VCoSi (F-43m), (110) surface, 11.4 Å film | r2SCAN | surface energy: 2.95 J/m²
AlIn₂Ga₃Sb₆ (C222) | LDA | theoretical band gap: 0.00 eV
ScGaAl₂O₆ (R3) | MACE-MPA-0 (machine-learned potential) | volume: 9.8 Å³ per atom
L10 PdNi (P4/mmm), (110) surface, 9.4 Å film | r2SCAN | net magnetic moment: 0.63 μB per atom
In₂GaN₃ (Cm) | mBJ | theoretical widest gap near the Fermi level: 1.278 eV | theoretical gap between filled and empty levels: 1.278 eV
BC15, sheet, middle pair | MACE-MPA-0 (machine-learned potential) | interaction energy of the pair (negative for attraction): 0.016 eV
TaMoS2Te2 (P-6m2), neutral Mo interstitial, 24-atom cell, from the pure elements | r2SCAN (remark: doubtful: it includes the strain energy of another functional's geometry) | formation energy: 1.78 eV
CuPN₂ (I-42d), (110)-oriented surface, 7.7 Å film | LDA | ionization potential: 5.97 eV
In₄AsP₃ (P-43m) | PBE | lattice constant a: 6.014 Å | density: 4.787 g/cm³ | mean distance to the nearest neighbour: 2.597 Å | mean distance from P to its 4 nearest neighbours: 2.590 Å
Sb₄S₃Te₃ (Cm), neutral V_S center (site 2 of 3), 30-atom cell, from the pure elements | PBE+D3(BJ) | formation energy: 2.03 eV
Ga5ScN6 (R3), neutral N interstitial, 24-atom cell | PBEsol | theoretical gap between filled and empty levels: 0.234 eV
AgBiOCl2 (Cmcm), sheet, 1 layer | r²SCAN+rVV10 (remark: doubtful) | hole mass (harmonic mean over directions): 2.243 m_e
PtCuAl₄ (R-3m), (11-20)-oriented surface, 8.2 Å film | PBE | work function: 4.27 eV
Y₂ScGaN₄ (Cm), (010)-oriented surface, 8.1 Å film | HSEsol | theoretical smallest direct gap: 1.441 eV
Ti5Al2C3 (R-3m), neutral O interstitial, 40-atom cell, from the pure elements | LDA | formation energy: -4.39 eV
normal spinel Zn₂SnO₄, N_O center, 6.25% N | B3LYP | net spin moment of the cell: 1 μB | largest spin moment on one atom: 0.569 μB
HfCl₄ (P2/c) | r2SCAN | theoretical band gap: 4.16 eV
TaTiAl₈ (P2/m), (110)-oriented surface, 10.2 Å film | PBE | surface energy: 1.31 J/m²
Ag₂In₃ (P-3m1), (0001)-oriented surface, 11.7 Å film | r²SCAN+D4 (remark: doubtful) | density of states within about 0.2 eV of the Fermi level: 0.485 states/eV per atom
PbGe (F-43m), (110)-oriented surface, 4.6 Å film | PBE | ionization potential: 4.32 eV
Sn₂S₃Se (C2/m), atomically thin sheet, 2 layers | TPSS | electron affinity: 5.19 eV
SnGeBi₄Te₈ (C2/m), atomically thin sheet, 2 layers | rev-vdW-DF2 | mean distance to the nearest neighbour: 3.060 Å | height between the outermost atoms: 25.12 Å | mean spacing of the layers: 13.94 Å
In₂AlN₃ (Cmc2₁) | PBE | volume: 14.0 Å³ per atom
WAsBr (Pm) | LDA (remark: doubtful: it includes the strain energy of another functional's geometry) | formation energy: -0.10 eV per atom
GaAlO3 (Cm), neutral Al vacancy (6-fold site), 30-atom cell, from the pure elements | PET-OMat-S (machine-learned potential) | formation energy: 11.97 eV
IrCo2Pt (I-4m2), (100) surface, 3.7 Å film | PBEsol | mean distance to the nearest neighbour: 2.440 Å | distance between the film's outermost nuclei: 2.102 Å | shortest distance between two atoms: 2.398 Å
MnCrIr₆Si₈ (R3) | RPBE (remark: doubtful: it includes the strain energy of another functional's geometry) | formation energy: -0.45 eV per atom
B₂NP (P3m1) | PET-OMAD-S (machine-learned potential) | volume: 8.7 Å³ per atom
GeSi3 (Pmn21) | PBE (remark: doubtful: it includes the strain energy of another functional's geometry) | formation energy: 0.02 eV per atom
WSiGe (P3₂12), (0001)-oriented surface, 11.1 Å film | SevenNet-l3i5 (machine-learned potential) | surface energy: 1.24 J/m²
scheelite-type AgReO₄, neutral V_Ag center, 48-atom cell, from the pure elements | PBE | formation energy: 1.31 eV
scheelite-type CaZnF₄ | HSE06@PBE | theoretical band gap: 7.73 eV